## gaseous ReO(OMe), name: methoxooxorhenium
PBE0-D3(BJ)//ωB97X-D3(BJ) results
remark: not checked against measurements
IP_vert: 8.00 eV
adiabatic ionisation potential (AIP): 7.93 eV
EA_vert: 1.37 eV
EA_ad: 1.57 eV
VDE of the anion: 1.83 eV

## gaseous CMe4, name: neopentane
r2SCAN-D4//ωB97X-D3(BJ) results
remark: this method's mean absolute error is over its lab check's limit
IP_vert: 10.67 eV

## gaseous WI, name: tungsten monoiodide
PBE0-D3(BJ)//ωB97X-D3(BJ) results
remark: not checked against measurements; includes a large, rough spin-orbit shift
IP_vert: 7.69 eV
adiabatic ionisation potential (AIP): 7.63 eV

## gaseous HfCl2(NEtMe), name: dichloro(ethylmethylamido)hafnium
ωB97M-V//ωB97X-D3(BJ) results
remark: not checked against measurements
IP_vert: 6.94 eV
ionization energy (adiabatic, cation rearranged): 6.41 eV
EA_vert: 0.74 eV
EA_ad: 0.84 eV
VDE of the anion: 1.04 eV

## gaseous c-C4H8, name: cyclobutane
CCSD(T)//ωB97X-D3(BJ) results
IP_vert: 11.07 eV
adiabatic ionisation potential (AIP): 9.78 eV

## gaseous NFCl, name: chlorofluoronitrogen
PBE0-D3(BJ)//ωB97X-D3(BJ) results
remark: not checked against measurements
IP_vert: 11.11 eV
adiabatic ionisation potential (AIP): 10.79 eV
EA_vert: 1.00 eV

## gaseous WHF2, name: difluorohydridotungsten
PBE0-D3(BJ)//ωB97X-D3(BJ) results
remark: not checked against measurements; a ground state's spin is unsure
IP_vert: 8.75 eV
adiabatic ionisation potential (AIP): 8.23 eV
EA_vert: 0.80 eV
EA_ad: 1.01 eV
VDE of the anion: 1.52 eV

## gaseous TeHI, name: hydridoiodotellurium
PBE0-D3(BJ)//ωB97X-D3(BJ) results
remark: not checked against measurements
IP_vert: 8.40 eV
adiabatic ionisation potential (AIP): 8.42 eV
EA_ad: 1.99 eV